Computed values

With PBE+D3(BJ), we obtain for ZrS₂ (zirconium sulfide) in P-3m1, trigonal a volume of 21.8 Å³ per atom.